Calculations on the gas-phase ion-pair dissociation e⁻ + TeCl2 → TeCl⁺ + Cl⁻ + e⁻ with CCSD(T)//ωB97X-D3(BJ) (remark: not checked against measurements) yield a thermochemical reaction threshold ΔE(0 K) of 7.83 eV.